{"compound": "anatase TiO2 with 1 La for Ti and 1 P for Ti in 8 formula units", "system": "lowest arrangement found, stress-free, space group P1, the ideal anatase cell's axes a ≤ b, single domain at 0 K and fixed strain", "method": "PBEsol", "remark": "the same calculation in r2SCAN+rVV10 missed its lab check; the anatase cell is probably only metastable; the anatase cell is partly reconstructed", "average static dielectric constant": 23.5, "static relative permittivity along the a axis": 27.1, "static εr along b": 27.0, "c-axis static κ": 16.4}
{"compound": "polar orthorhombic (Pca21) HfO2 with Ca on 3.12% of the cation sites and compensating vacancies on 1.56% of the O sites", "system": "(001) film at +2% biaxial strain, one quasi-random Hf31CaO63 cell", "method": "LDA", "remark": "not checked against measurements", "mean strain-clamped static permittivity, electronic plus ionic": 23.0, "out-of-plane static relative permittivity of the film, strain-clamped": 23.0, "average high-frequency dielectric constant ε∞": 5.09, "static dielectric constant for E ∥ a (long axis), clamped cell": 20.4, "b-axis static k value at fixed strain": 25.7, "static k value along the polar c axis at fixed strain": 23.0}
{"compound": "P21/c HfO₂ doped with 6.25% Si on cation sites, the dopants filling adjacent cation planes in turn perpendicular to the b axis of the polar phase", "system": "supercell of Hf₃₀Si₂O₆₄, σij = 0 for all components", "method": "r²SCAN", "mean strain-clamped static permittivity, electronic plus ionic": 17.3, "minimum principal value of the static relative permittivity tensor at fixed strain": 14.4, "intermediate principal value of the clamped static dielectric tensor": 17.5, "highest principal static relative permittivity at constant strain": 19.8}
{"compound": "SrZrO₃ perovskite", "system": "(110)-oriented film under -2% biaxial strain, Pnma phase, pseudocubic axes with a ≤ b, single domain, constant strain, T = 0 K", "method": "PBEsol", "remark": "not checked against measurements", "average static dielectric constant": 31.5, "zero-frequency dielectric constant for E ⊥ film plane": 36.1, "static relative permittivity along the a axis": 33.2, "static εr along b": 33.2, "c-axis static κ": 28.1}